monoclinic ordered BiSbS0.5Te2.5 in Pm, 2D slab, 3 layers thick by r²SCAN+D3(BJ) (remark: doubtful) => electron affinity 4.84 eV
WMoCuAl5 in P4/mmm, Ni substituting for Cu, 1 in 4 by GGA-PBE => substitution energy 0.13 eV